Calculated properties

Within vdW-DF-cx, GaAl$_{3}$SbAs$_{3}$ (R3m) is found to have a hole mass (harmonic mean over directions) of 0.178 m_e.

Sc2S2Se (Immm) was studied in r²SCAN, where its hole mass (harmonic mean over directions) equals 0.353 m_e.

Within r²SCAN, Sr2CN2BrI (Cm) is found to have a hole mass (harmonic mean over directions) of 1.304 m_e.

Rb$_{2}$AuI (Fm$\bar{3}$m) was studied in rSCAN, where its hole mass (harmonic mean over directions) equals 0.790 m_e.

Within HSE06, AgAlGeSeS3 (P1) (remark: doubtful) is found to have a hole mass (harmonic mean over directions) of 1.313 m_e.

Within GGA-PBEsol, Sn$_{3}$GeS$_{8}$ (P1) is found to have a hole mass (harmonic mean over directions) of 0.705 m_e, a shear modulus (Hill average) of 9.76 GPa, a Young's modulus (Hill average) of 24.02 GPa, a highest zone-centre vibration of the computed cell of 393.9 cm⁻¹, an energy of mixing from SnS2 and GeS2 in the Pna21 structure of -1.351 meV/atom and a Poisson's ratio (Hill average) of 0.231.

Within HSE06, CsAgCdO$_{2}$ (C2/m) (remark: doubtful) is found to have a hole mass (harmonic mean over directions) of 1.556 m_e.

Within vdW-DF-cx, ScAgO$_{2}$ (P6$_{3}$/mmc) (ε$_{biax}$ = -0.5% in the (0001) plane) is found to have a hole mass (harmonic mean over directions) of 1.545 m_e, an energy relative to the unstrained cell of 0.471 meV/atom and a mean in-plane stress, positive in tension of -1.114 GPa.

Within r²SCAN, KIF6 (R-3) is found to have a hole mass (harmonic mean over directions) of 4.179 m_e.

Within rVV10, CsH$_{2}$I (Pmmn) (remark: doubtful) is found to have a hole mass (harmonic mean over directions) of 1.489 m_e.

rhombohedral calcium gold nitride Ca₂AuN (R3̄m, rhombohedral) was studied in r²SCAN (remark: doubtful: two programs disagree under PBEsol), where its hole mass (harmonic mean over directions) equals 2.361 m_e.

OsRuFe2P8 (C2/m) was studied in LDA (remark: doubtful: the gap is so narrow that the bands may be inverted), where its hole mass (harmonic mean over directions) equals 1.224 m_e.